crystal & space group & system & theory & remark & result \\
\hline
niobium gallium antimonide Nb$_{5}$Ga$_{2}$Sb & I4/mcm, no. 140 & - & RPBE & - & DFT (RPBE) adsorption energy for O* -2.597 eV \\
(10$\bar{1}$1) AlB2-type vanadium diboride surface & - & slab: large & RPBE & - & DFT (RPBE) adsorption energy for O* -1.037 eV \\
titanium niobium carbide TiNb$_{4}$C$_{4}$ & C2/m, no. 12 & (31$\bar{2}$) face & RPBE & - & DFT (RPBE) adsorption energy for O* -1.44 eV \\
(001) TlHgAsS$_{3}$ surface & Cmce, no. 64 & - & RPBE & relaxed again to a c axis 22% longer than its try's & DFT (RPBE) adsorption energy for O* 1.59 eV; E$_{ads}$ of CO (RPBE) 0.03 eV; ΔE(*O) − ΔE(*CO) (GGA-RPBE) 1.56 eV \\
sodium praseodymium telluride NaPr$_{3}$Te$_{4}$ & Pm$\bar{3}$m, no. 221 & (100) face & RPBE & - & DFT (RPBE) adsorption energy for O* -0.505 eV; E$_{ads}$ of OOH (RPBE) 2.12 eV; ΔE(*O) − ΔE(*OOH) (GGA-RPBE) -2.63 eV \\
titanium vanadium oxide TiVO$_{3}$ & R$\bar{3}$, no. 148 & (01$\bar{1}$2) face & RPBE & - & DFT (RPBE) adsorption energy for O* -0.81 eV; E$_{ads}$ of CO (RPBE) -0.84 eV; ΔE(*O) − ΔE(*CO) (GGA-RPBE) 0.03 eV \\
La3Mn4Sn4 & Immm & (011) surface & RPBE & - & DFT (RPBE) adsorption energy for O* -1.18 eV; DFT (RPBE) adsorption energy for N* 0.17 eV; RPBE adsorption energy difference E$_{ads}$(N) − E$_{ads}$(O) 1.35 eV \\
(110) L21 Ni$_{2}$MnSn surface & - & - & RPBE & - & DFT (RPBE) adsorption energy for O* 0.05 eV \\
niobium gallium silicide NbGaSi & Fdd2, no. 43 & (110) face, slab: large & RPBE & - & DFT (RPBE) adsorption energy for O* -1.111 eV \\
ScHf2Sb & Cmcm & (010) surface & RPBE & - & DFT (RPBE) adsorption energy for O* -1.53 eV \\
(110) CsCl-type LaAg surface & Pm$\bar{3}$m, no. 221 & - & RPBE & - & DFT (RPBE) adsorption energy for O* -2.64 eV \\
(111) fcc cobalt metal surface & - & - & RPBE & - & DFT (RPBE) adsorption energy for O* 0.08 eV; E$_{ads}$ of CO (RPBE) -1.34 eV; ΔE(*O) − ΔE(*CO) (GGA-RPBE) 1.41 eV \\
GdNi2Sn2 & P4/nmm & (112) surface & RPBE & - & DFT (RPBE) adsorption energy for O* -1.025 eV; E$_{ads}$ of OOH (RPBE) 2.45 eV; ΔE(*O) − ΔE(*OOH) (GGA-RPBE) -3.48 eV \\
palladium telluride Pd$_{2}$Te$_{3}$ & R$\bar{3}$m, no. 166 & (0001) face & RPBE & - & DFT (RPBE) adsorption energy for O* 1.959 eV; E$_{ads}$ of OOH (RPBE) 4.24 eV; ΔE(*O) − ΔE(*OOH) (GGA-RPBE) -2.28 eV \\
(011) intermetallic Lu$_{3}$Cu$_{4}$Sn$_{4}$ surface & Immm, no. 71 & - & RPBE & - & DFT (RPBE) adsorption energy for O* -0.916 eV; E$_{ads}$ of OOH (RPBE) 2.33 eV; ΔE(*O) − ΔE(*OOH) (GGA-RPBE) -3.25 eV \\
ordered PtSe$_{0.25}$S$_{0.75}$ & P$\bar{4}$m2, no. 115 & - & RPBE & - & DFT (RPBE) adsorption energy for O* 1.70 eV \\
AgGeSiAs3 & Cm & (001) surface & RPBE & - & DFT (RPBE) adsorption energy for O* 0.10 eV; E$_{ads}$ of CO (RPBE) -0.13 eV; ΔE(*O) − ΔE(*CO) (GGA-RPBE) 0.24 eV \\
(10$\bar{1}$0) Ta$_{5}$Ge$_{3}$B surface & P6$_{3}$/mcm, no. 193 & - & RPBE & - & DFT (RPBE) adsorption energy for O* -1.80 eV \\
(0001) intermetallic CoCu surface & P3m1, no. 156 & - & RPBE & - & DFT (RPBE) adsorption energy for O* 1.08 eV; DFT (RPBE) adsorption energy for C* 4.04 eV; RPBE adsorption energy difference E$_{ads}$(C) − E$_{ads}$(O) 2.964 eV \\
barium aluminum germanide BaAl$_{2}$Ge$_{2}$ & I4/mmm, no. 139 & (001) face & RPBE & - & DFT (RPBE) adsorption energy for O* -0.033 eV \\
zirconium iron silicide ZrFe$_{5}$Si$_{3}$ & Pnma, no. 62 & (312) face, slab: large & RPBE & - & DFT (RPBE) adsorption energy for O* -1.597 eV \\
Nb4VS8 & P63/mmc & (0001) surface & RPBE & - & DFT (RPBE) adsorption energy for O* -1.56 eV; E$_{ads}$ of CO (RPBE) -1.43 eV; ΔE(*O) − ΔE(*CO) (GGA-RPBE) -0.13 eV \\
Fe5Ni3 & Cmmm & (221) surface & RPBE & - & DFT (RPBE) adsorption energy for O* -0.625 eV \\
(0001) SbTe surface & P$\bar{3}$m1, no. 164 & - & RPBE & - & DFT (RPBE) adsorption energy for O* 1.88 eV \\